DD-RSH-CAM gives a substitutional phosphorus impurity at the silicon site in B20 ruthenium monosilicide a P–Ru nearest-neighbour bond length for charge 0 of 2.31 Å and an off-centre displacement of the P atom at charge 0 of 0.06 Å.